Simulation summary

Within rev-vdW-DF2, the point defect In<sub>Ge</sub> (site 2 of 2) in R8 Ge (1 of 32 replaced) (remark: doubtful: it includes the strain energy of another functional's geometry) is found to have a ΔE<sub>sub</sub> of 0.4 eV.

In2GaN2As (space group Imm2) was studied in PET-OMat-S (machine-learned potential), where its heat of formation equals 0.0 eV per atom.